DFT results

crystal & symmetry & method & result \\
\hline
BaCdFSb & #129 & HSE06+D3 & calculated minimum direct energy gap 0.87 eV; bandgap calculated with spin–orbit coupling (SOC) 0.63 eV; theoretical density 6.59 g/cm³; signed distance to the hull of all other phases (positive above) -34 meV atom⁻¹ \\
AgAlMg2S4 & #31 & DFT-r2SCAN & calculated minimum direct energy gap 3.29 eV \\
As2Ge3Te6 & #166 & DFT-HSE06 & calculated minimum direct energy gap 0.53 eV; bandgap calculated with spin–orbit coupling (SOC) 0.27 eV \\
Rb2Te5 & #12 & HSE06+D3 & calculated minimum direct energy gap 0.89 eV; bandgap calculated with spin–orbit coupling (SOC) 0.62 eV; theoretical density 5.28 g/cm³; signed distance to the hull of all other phases (positive above) -9 meV atom⁻¹ \\